Calculated properties

Crystal, Symmetry, Theory, Average Rb Bader charge [e], Average Na Bader charge [e], Average Mg Bader charge [e], Average F Bader charge [e]
Rb₄NaMg₃F₁₂, "Im-3m, no. 229", DFT-r2SCAN, 0.90, 0.90, 1.79, -0.82